Calculated properties

| formula | system | theory | remark | result |
|---|---|---|---|---|
| otherwise clean GaP(110) | reaction Ga(C2H5)2* → GaC2H5* + H* + C2H4(g) (β-hydride elimination; the group's β H atom goes to a surface Ga atom that is three or more bonds from its site) at two bonded surface atoms (Ga-H and P-Ga(C2H5)2), lateral cell size 1.25 nm² | RPBE//r2SCAN+rVV10 | not checked against measurements | barrier height ΔE‡ 1.35 eV; ΔE‡_rev (adsorbed products → TS) 0.61 eV; overall kinetic barrier (largest E_later − E_earlier over all pairs of states, counting desorption) 1.35 eV |
| MeOH adsorbed on fluorinated hexagonal La2O3(0001), with 15.0 F per nm² | intact molecule, surface coverage 0.83 nm^-2 | r2SCAN+rVV10 | not checked against measurements; one of several forms of this termination; the surface is metastable, as it has a lower form; a bond of the surface opens | E_slab+ads − E_slab − E_ads,free -0.90 eV |
| OH-terminated α-cristobalite SiO2(101) with 4.9 single Si-OH groups per nm² | band of the antisymmetric N-C stretch of CH3 bonded to N (3 modes per cell) at the reacting site after the step Ge-O-H* + Hf(NMe2)4 → Ge-O-Hf(NMe2)3* + HNMe2 (earlier: GeCl4 binds at O-H and loses Cl as HCl, then H2O replaces the grafted group's Cl with OH, releasing HCl (three times)), A_cell = 1.6 nm² | rev-vdW-DF2 | not checked against measurements; the product may have lower forms | per-cell infrared absorption intensity for light polarized normal to the surface 2.9 km/mol |
| bare monoclinic ZrO2(-111) | Co atom (bonded to 5 C and Co; one of 2 alike) of intact adsorbed dicobalt hexacarbonyl tert-butylacetylene, coverage 0.75 per nm² | PBEsol ΔSCF on r2SCAN+rVV10 geometries | not checked against measurements; at best metastable, as a reacted form is lower; less sure for a transition metal in a compound | core-level Co 2p3/2 binding-energy shift (relative to Co bonded to 5 C and Co in gaseous CCTBA) -1.50 eV |
| Mg on Al's site near the interface of amorphous Al2O3 on amorphous InGaZnO4 | 0.5 Å into the amorphous Al2O3 from interface 2, at a site bonded to 4 O | TASK | one site in one model; involves a charge at which the stack's own anions bond to each other; not converged with the cell's size; the same calculation in HSE06 missed its lab check | effective correlation energy U_eff at charge state 0 0.53 eV |
| clean (110)-oriented RuAl surface | N atom (bonded to 2 C and Hf) of intact adsorbed HfCp(NMe2)3, θ = 1.00 nm⁻² | PBEsol ΔSCF on r2SCAN+rVV10 geometries | not checked against measurements; partly dissociated, with a bond stretched by over 18%; at best metastable, as a reacted form is lower; the hole is probably overscreened in this small cell; a charge-transfer final state, so the main line may lie higher | core-level N 1s binding-energy shift (relative to N bonded to 2 C and Hf in gaseous HfCp(NMe2)3, a mean over 3 such atoms, after adding the adsorbate-free surface's work function) -0.23 eV |
| Zn on Hf's site near the interface of amorphous HfO2 on amorphous InGaZnO4 | 2.6 Å into the amorphous HfO2 from interface 2, at a site bonded to 6 O | HSE | one site in one model; a metastable level; this method missed its lab check | (-1/-2) charge transition level above the a-InGaZnO4 VBM 1.45 eV; CTL (-1/-2) depth below the a-InGaZnO4 CBM 1.18 eV; (-1/-2) charge transition level above the a-HfO2 VBM 0.99 eV; CTL (-1/-2) depth below the a-HfO2 CBM 4.57 eV |
| bare Co(0001) | ordered monolayer of the phosphonic acid C18H39O3P (R-PO(OH)2 → RPO3* + H2, R = octadecyl), 3.81 molecules per nm², 1 per cell | rev-vdW-DF2 | not checked against measurements; uncertain by about 0.2 μB | coating-induced spin moment change of the ferromagnetic slab 0.2 μB per molecule |
| 4H-SiC | Ti substitutional on Si complexed with a P substitutional on C, 4H, charge state 0, S = 1/2, C(k) and Si(k) sites, approx. Cs symmetry | PBEsol on HSE06 geometries | not fully relaxed | total spin-up minus spin-down population of the C atoms 0.19 electrons; total spin-up minus spin-down population of the P atoms 0.03 electrons; total spin-up minus spin-down population of the Si atoms 0.24 electrons; total spin-up minus spin-down population of the Ti atoms 0.54 electrons |
| amorphous InGaZnO4 with 6.9 OH/nm² | band of the antisymmetric Zn-O stretch of O bonded to Hf and two Zn (one mode per cell) at the reacting site after the step O-H* + O-HfCl3* → (O)2HfCl2* + HCl (earlier: HfCl4 binds at O-H and loses Cl as HCl), A_cell = 1.2 nm² | rev-vdW-DF2 | not checked against measurements; one small patch, and a learned potential made the glass; the product may have lower forms; less sure, as it couples to atoms that were held | per-cell infrared absorption intensity for light polarized normal to the surface 0.4 km/mol |
| 4H-SiC (P63mc) with V on 2.78% of the C sites (1.3×10²¹ cm⁻³) | periodic array of neutral dopants, site beside 4 Si (hexagonal), at the undoped r2SCAN lattice, site symmetry m, no spin-orbit coupling | r²SCAN | not checked against measurements; another form is close in energy, and other methods may prefer it | computed average energy of the next-to-lowest majority-spin dopant-induced band in the gap, from the valence band edge 0.74 eV; computed lower band edge of the next-to-lowest majority-spin impurity band in the gap, above E_V 0.51 eV; computed top of the second-lowest majority-spin impurity band in the gap above the valence band edge 1.00 eV; filling of the second-lowest majority-spin impurity band in the gap 100 %; share on V of the second-lowest majority-spin impurity band in the gap 49 %; neighbor-atom character around V of the second-lowest in-gap impurity band in the majority-spin channel 20 % |
| reaction PtF6(g) + 2 NH3(g) → Pt(s) + N2(g) + 6 HF(g) | - | r2SCAN+rVV10//rev-vdW-DF2 | this method missed its lab check, putting depositions too far uphill | ΔE_rxn (electronic) -6.79 eV; Δ_rG at 200 °C, p_i = 1 bar for every gas -9.62 eV; Δ_rG at 300 °C, p_i = 1 bar for every gas -10.16 eV; Δ_rG at 400 °C, p_i = 1 bar for every gas -10.71 eV |